Calculated properties

Formula; Symmetry; Case; Functional; Remark; Specific surface energy [J m-2]
U-Mg-Pd compound UMgPd₆; No. 123; (113) facet; DFT-r2SCAN; -; 1.52
Ge5Te4Se; I4/mmm; (112) surface; r2SCAN+rVV10; -; 0.31
Cu₈AgAl₂₇As₁₈Se₁₈(001) slab; No. 115; -; DFT-r2SCAN; may be polar; 0.93
A15 Mo₃Pt(211) slab; -; -; r2SCAN+rVV10; -; 3.17
silver mercury bromide AgHgBr₃; No. 11; (100) facet; r2SCAN+D4; -; 0.24
La-Pd-Ga compound La₂Pd₃Ga₂; No. 63; (131) facet; DFT-r2SCAN; -; 1.10
magnesium beryllium tin arsenide MgBeSn₂As₄; No. 82; (121) facet; r2SCAN+rVV10; -; 0.86
cerium thallium oxide Ce₃TlO; No. 221; (100) facet; r2SCAN+rVV10; -; 1.15
strontium tin oxide SrSn₂O₃; No. 62; (013) facet; DFT-r2SCAN; -; 0.40
CuHg2AlTe4; Pmn21; (100) surface; DFT-r2SCAN; -; 0.22
zirconium gallium carbide Zr₄GaC₃; No. 194; (10-10) facet; DFT-r2SCAN; -; 1.93
La₂NI₂(0001) slab; No. 166; -; r2SCAN+rVV10; -; 0.13
MgNi3C; Pm-3m; (211) surface, no spin; DFT-PBEsol; -; 2.18
Ca-Rh compound Ca₃Rh₂; No. 139; (001) facet; DFT-r2SCAN; -; 0.32
Ag₆SiO₄(SO₄); No. 141; (213) facet; DFT-r2SCAN; -; 0.62
Mg-Zr-Ir compound Mg₂ZrIr₃; No. 65; (110) facet; DFT-PBEsol; -; 2.28
Fe-Bi compound FeBi; No. 194; (11-22) facet; DFT-r2SCAN; -; 0.26
molybdenum nitride Mo₃N₂; No. 71; (130) facet; DFT-r2SCAN; -; 1.72
palladium boride Pd₅B₂; No. 15; (311) facet; DFT-r2SCAN; -; 1.62
Y-Ni-In compound YNiIn; No. 189; (11-20) facet, no spin; DFT-r2SCAN; -; 1.36
CsCl-type CsF(111) slab; -; -; DFT-r2SCAN; perhaps lowered by a distortion; 0.22
Ca-Pb compound CaPb; No. 123; (110) facet; r2SCAN+rVV10; -; 0.66
AlB2-type ZrB₂(11-20) slab; -; -; DFT (LDA); -; 4.01
C15 KBi₂(110) slab; -; -; r2SCAN+rVV10; -; 0.39